Simulation summary

thermal ALD of Ru on Ru(0001) from Ru(CH2CHCHCH2)(CO)3, then HCOOH, doses: 10 Pa for 2 s then 100 Pa for 10 s, with 5 s purges; a mean-field microkinetic model on optB88-vdW//rev-vdW-DF2 (worse than guessing on published processes) (remark: this model missed its lab check; the precursor already loosens a ligand as it lands; the model has no sink for the precursor's carbon, so any that stays limits growth; no growth of Ru, with solid C favoured; that may be false, as this functional puts deposition too far uphill); net Ru growth per cycle (100 °C): 0.00 atoms/nm²; net Ru growth per cycle (200 °C): 0.00 atoms/nm²; net Ru growth per cycle (300 °C): 0.021 atoms/nm²